Simulation summary

## thermal ALD of NiSi on Ni/Si-terminated NiSi(111) from Ni(CH2CHCH2)2, then SiHCl3, then H2, doses: 10 Pa for 2 s then 100 Pa for 10 s then 100 Pa for 10 s, with 5 s purges
a mean-field microkinetic model on rev-vdW-DF2 (worse than guessing on published processes) results
remark: this model missed its lab check; growth from the precursor alone may be false; the model has no sink for the precursor's carbon, so any that stays limits growth; no growth of NiSi, with solid C favoured; that may be false, as this functional puts deposition too far uphill
net Ni growth per cycle at 100 °C: 0.00 atoms/nm²
net Si growth per cycle at 100 °C: 0.00 atoms/nm²
net Ni growth per cycle at 200 °C: 0.00 atoms/nm²
net Si growth per cycle at 200 °C: 0.00 atoms/nm²